wz-AlN:Ca,Zr with 16.7% Ca and 16.7% Zr as percentages of all cation sites, (0001)-oriented film at -3% epitaxial strain, biaxial, one Al₃₂Ca₈Zr₈N₄₈ special quasirandom structure, uniform switching through the hexagonal layered (h-BN-type) phase; PBEsol (remark: not checked against measurements; the saddle didn't fully converge); polarisation switching barrier: 421.8 meV per formula unit
Sc-doped polar orthorhombic HfO₂ (Pca2₁) with Sc on 12.5% of cation sites and charge-compensating vacancies on 3.12% of O sites, (111) film with ε_xx = ε_yy = +2% in the film plane, one Hf₂₈Sc₄O₆₂ SQS supercell, homogeneous reversal via space group Pbcm, O atoms traversing the cation planes; r2SCAN (remark: not checked against measurements); polarisation switching barrier: 164.8 meV per formula unit; ΔE between final and initial polarization states, E_final − E_initial, with dopants kept on their original sites: 0.8 meV per formula unit; c-axis spontaneous polarization, half the polarization change on switching: 68.4 μC/cm²
Pca2₁ ZrO₂:N (3.12% anion-site substitution, 1.56% of O sites vacant for charge compensation), (111) film at +2% biaxial strain, Zr32O61N2 cell, lowest unconstrained path found for polarization reversal in 32 formula units; r2SCAN+rVV10 (remark: not checked against measurements; its saddle is one of uniform reversal); polarisation switching barrier: 17.4 meV per formula unit
wz-GaN:Zn,Hf with 16.7% Zn and 16.7% Hf as percentages of all cation sites, (0001)-oriented film at 0% epitaxial strain, biaxial, one Ga₃₂Zn₈Hf₈N₄₈ special quasirandom structure, uniform switching through the hexagonal layered (h-BN-type) phase; PBEsol (remark: not checked against measurements); polarisation switching barrier: 353.1 meV per formula unit; ΔE between final and initial polarization states, E_final − E_initial, with dopants kept on their original sites: -3.9 meV per formula unit; c-axis spontaneous polarization, half the polarization change on switching: 123.2 μC/cm²
polar Pca2₁ Hf₀.₅Zr₀.₅O₂ with cation-site fractions of 3.12% Ge and 3.12% Ti, fully relaxed, one Hf₁₅Zr₁₅GeTiO₆₄ SQS, lowest unconstrained polarization switching pathway found for 32 f.u.; HSE06 on r2SCAN+rVV10 geometries (remark: not checked against measurements; may be too low; the saddle is unconfirmed); polarisation switching barrier: 21.5 meV per formula unit
Ca-doped wurtzite ZnO with Ca on 8.33% of cation sites, (0001) film, ε_xx = ε_yy = +3%, single SQS cell (Zn₄₄Ca₄O₄₈), lowest unconstrained switching pathway found, 48 f.u. switched; HSE06 on r2SCAN+rVV10 geometries (remark: not checked against measurements); polarisation switching barrier: 40.5 meV per formula unit
wurtzite GaN with Mg on 8.33% of the cation sites and Zr on 8.33% of the cation sites, (0001) film at 0% biaxial strain, one quasi-random Ga40Mg4Zr4N48 cell, lowest unconstrained path found for polarization reversal in 48 formula units; HSE06 on r2SCAN+rVV10 geometries (remark: not checked against measurements); polarisation switching barrier: 95.1 meV per formula unit
wz-AlN:B,Y with 4.17% B and 4.17% Y as percentages of all cation sites, fully relaxed, one Al₄₄B₂Y₂N₄₈ SQS, lowest unconstrained polarization switching pathway found for 48 f.u.; r2SCAN+rVV10 (remark: not checked against measurements); polarisation switching barrier: 75.0 meV per formula unit
polar Pca2₁ HfO₂ with cation-site fractions of 12.5% Sc and 6.25% Mo, stress-free, one SQS (Hf₂₆Sc₄Mo₂O₆₄), homogeneous switching, polar layers become spacers and spacers become polar; PBEsol (remark: not checked against measurements; another path to the same state is lower); polarisation switching barrier: 56.5 meV per formula unit
Gd-doped polar orthorhombic Hf₀.₂₅Zr₀.₇₅O₂ (Pca2₁) with Gd on 6.25% of cation sites and charge-compensating vacancies on 1.56% of O sites, stress-free, one SQS (Zr₂₃Hf₇Gd₂O₆₃), homogeneous switching, polar layers become spacers and spacers become polar; r2SCAN (remark: not checked against measurements); polarisation switching barrier: 37.3 meV per formula unit; ΔE between final and initial polarization states, E_final − E_initial, with dopants kept on their original sites: 16.1 meV per formula unit; c-axis spontaneous polarization, half the polarization change on switching: 45.7 μC/cm²
Gd-doped polar orthorhombic HfO₂ (Pca2₁) with Gd on 6.25% of cation sites and charge-compensating vacancies on 1.56% of O sites, biaxially strained (-3%) (001) film, single Hf₃₀Gd₂O₆₃ SQS, coherent polarization reversal through the tetragonal structure; PBEsol (remark: not checked against measurements); polarisation switching barrier: 65.5 meV per formula unit; ΔE between final and initial polarization states, E_final − E_initial, with dopants kept on their original sites: 26.3 meV per formula unit; c-axis spontaneous polarization, half the polarization change on switching: 57.3 μC/cm²
Mg-doped polar orthorhombic Hf₀.₇₅Zr₀.₂₅O₂ (Pca2₁) with Mg on 6.25% of cation sites and charge-compensating vacancies on 3.12% of O sites, fully relaxed, one Hf₂₃Zr₇Mg₂O₆₂ SQS, uniform switching through the tetragonal P4_2/nmc structure; r2SCAN+rVV10 (remark: not checked against measurements); polarisation switching barrier: 39.3 meV per formula unit; ΔE between final and initial polarization states, E_final − E_initial, with dopants kept on their original sites: 4.0 meV per formula unit; c-axis spontaneous polarization, half the polarization change on switching: 46.4 μC/cm²
wurtzite-type ZnO containing Hf at 4.17% of cation sites and charge-balancing cation vacancies at 4.17% of cation sites, zero stress, one Zn₄₄Hf₂O₄₈ SQS supercell, coherent switching path through the planar layered-hexagonal structure; r2SCAN+rVV10 (remark: not checked against measurements); polarisation switching barrier: 71.1 meV per formula unit; ΔE between final and initial polarization states, E_final − E_initial, with dopants kept on their original sites: 16.5 meV per formula unit; c-axis spontaneous polarization, half the polarization change on switching: 76.8 μC/cm²
polar orthorhombic (Pca21) Hf0.5Zr0.5O2 with Gd on 12.5% of the cation sites and compensating vacancies on 3.12% of the O sites, (001) film at 0% biaxial strain, one quasi-random Hf14Zr14Gd4O62 cell, uniform polarization reversal with oxygen crossing the cation planes, through Pbcm; r2SCAN (remark: not checked against measurements); polarisation switching barrier: 173.4 meV per formula unit; ΔE between final and initial polarization states, E_final − E_initial, with dopants kept on their original sites: 27.2 meV per formula unit; c-axis spontaneous polarization, half the polarization change on switching: 70.0 μC/cm²
wz-AlN:Mg,Zr with 8.33% Mg and 8.33% Zr as percentages of all cation sites, (0001) film, ε_xx = ε_yy = 0%, single SQS cell (Al₄₀Mg₄Zr₄N₄₈), lowest unconstrained switching pathway found, 48 f.u. switched; r2SCAN (remark: not checked against measurements); polarisation switching barrier: 79.1 meV per formula unit
wurtzite-phase AlN in which 12.5% of the cations are replaced by magnesium and 12.5% by zirconium, with the substituents filling neighboring basal cation layers one by one, Al₃₆Mg₆Zr₆N₄₈ cell relaxed to zero stress, P reversal in 48 f.u., lowest-energy path obtained with no constraints imposed; PBEsol (remark: not checked against measurements); polarisation switching barrier: 68.7 meV per formula unit